Simulation summary

Within DD-PBE0 on HSE06 geometries, a defect pair of a fluorine interstitial defect and a gallium monovacancy in gallium mononitride (GaN) (charge +1, spin 3/2, about C3v symmetry, nucleus: Ga with 4 N at 1.93 to 1.94 Å, 1.93 Å from the atom with the most spin, mean of 3 alike) (remark: a state with opposed spins is lower; the ground state is unsure; the isotropic part lacks core polarization) is found to have a ⁶⁹Ga isotropic hyperfine coupling of -32.0 MHz and an anisotropic part (A∥ − a_iso)/2 of the ⁶⁹Ga hyperfine interaction of 1.24 MHz.
A vacancy of Ga in beta-Ga2O3 in C2/m (charge 0, spin 1/2, on the Ga site with 4 O at a mean 1.84 Å, about C1 symmetry, nucleus: Ga with 4 O at 1.80 to 1.99 Å, 2.76 Å from the atom with the most spin) was studied in DD-PBE0 on HSE06 geometries (remark: this charge is never the stable one; the isotropic part lacks core polarization), where its ⁶⁹Ga isotropic hyperfine coupling equals -27.0 MHz and its anisotropic part (A∥ − a_iso)/2 of the ⁶⁹Ga hyperfine interaction equals 1.38 MHz.